| compound | system | method | remark | result |
|---|---|---|---|---|
| bare β-Si3N4 (0001) surface | surface Si atom (bonded to 3 N, and to O of the adsorbate; 0.3 Å below the adsorbate-free surface's top heavy atom; Si-N 1.61 to 1.81 Å, Si-adsorbate O 1.78 Å) beside intact adsorbed CO2, surface coverage 0.67 nm⁻² | PBEsol ΔSCF on r2SCAN+rVV10 geometries | its lab check passed, but had no case like this; the surface is metastable, as it has a lower form | Si 2p3/2 binding energy (referenced to the vacuum level of the adsorbate-free surface, calibrated to one measured line) 107.21 eV; E_B(Si 2p3/2) − E_B(substrate Si 2p3/2) 0.49 eV |
| (111)-oriented CoSi2 with a bare surface ending in the atomic planes Si, Co, Si | surface Si atom (bonded to 3 Co and 3 Si, and to W of the adsorbate; level with the adsorbate-free surface's top heavy atom) beside reacted WCl6 (split into Cl5W (on Co and Si) and Cl (on Si)), surface coverage 0.91 nm⁻² | PBEsol ΔSCF on r2SCAN+rVV10 geometries | its lab check passed, but had no case like this; other products may be lower | Si 2p3/2 binding energy (referenced to the Fermi level, calibrated to one measured line) 98.97 eV; E_B(Si 2p3/2) − E_B(substrate Si 2p3/2) -0.60 eV |
| dehydrated amorphous SiO2 surface exposing strained silicon atoms and bearing 1.4 free OH groups per square nanometer | surface Si atom (bonded to 4 O, and to O of the adsorbate; 1.5 Å below the adsorbate-free surface's top heavy atom) beside intact adsorbed Si(OEt)4, surface coverage 0.69 nm⁻² | PBEsol ΔSCF on r2SCAN+rVV10 geometries | its lab check passed, but had no case like this; one small patch, and a learned potential made the glass; the surface is metastable, as it has a lower form; at best metastable, as a reacted form is lower | Si 2p3/2 binding energy (referenced to the vacuum level of the adsorbate-free surface, calibrated to one measured line) 109.16 eV; E_B(Si 2p3/2) − E_B(substrate Si 2p3/2) 0.59 eV |
| (100)-oriented Si0.5Ge0.5 with a bare surface (tilted dimers, p(2×2) superstructure) | surface Si atom (bonded to 2 Si and Ge, and to O of the adsorbate; 0.6 Å below the adsorbate-free surface's top heavy atom) beside intact adsorbed acetylacetone (enol), surface coverage 0.82 nm⁻² | r2SCAN ΔSCF on r2SCAN+rVV10 geometries | one random arrangement of the alloy | Si 2p3/2 binding energy (referenced to the vacuum level of the adsorbate-free surface, calibrated to one measured line) 104.84 eV; E_B(Si 2p3/2) − E_B(substrate Si 2p3/2) 0.64 eV; initial-state contribution to the substrate-referenced silicon 2p3/2 binding-energy shift 0.31 eV; final-state (screening) contribution to the Si 2p3/2 binding energy shift from the substrate line 0.33 eV |
| chlorine-passivated Si(111) surface with one Cl per outermost Si atom | surface Si atom (bonded to 3 Si, and to Cl of the adsorbate; 2.7 Å below the adsorbate-free surface's top heavy atom) beside reacted ClF3 (split into Cl (on Si), 2 × F (on Si) and Cl2FSi (with Cl2Si from the slab, with no bond to the surface)), surface coverage 0.87 nm⁻² | PBEsol ΔSCF on r2SCAN+rVV10 geometries | other products may be lower | Si 2p3/2 binding energy (referenced to the vacuum level of the adsorbate-free surface, calibrated to one measured line) 105.77 eV; E_B(Si 2p3/2) − E_B(substrate Si 2p3/2) 0.64 eV |